Simulation summary

We ran r²SCAN+rVV10 on SrMg (Pm-3m) and found that its total magnetic moment per atom is 0.00 Bohr magnetons per atom. When kesterite Ag2ZnSnS4 is calculated with HSE06+D3, the total magnetic moment per atom is 0.00 Bohr magnetons per atom. We ran r²SCAN+rVV10 on Rh2NbIn (Fm-3m) and found that its total magnetic moment per atom is 0.27 Bohr magnetons per atom. We ran r²SCAN+rVV10 on Ga(SH)S (Pna21) and found that its total magnetic moment per atom is 0.00 Bohr magnetons per atom. When Ca3C3Br2 (Cmcm) is calculated with r²SCAN+rVV10, the total magnetic moment per atom is 0.00 Bohr magnetons per atom. We ran r2SCAN meta-GGA on TiCo6Ge6 (P6/mmm) (remark: the magnetic order is undecided) and found that its total magnetic moment per atom is 0.00 Bohr magnetons per atom. When Mg4CdSe5 (I-4) is calculated with r²SCAN+rVV10, the total magnetic moment per atom is 0.00 Bohr magnetons per atom. We ran r²SCAN+rVV10 on CsHgBr3 (C2/c) and found that its total magnetic moment per atom is 0.00 Bohr magnetons per atom.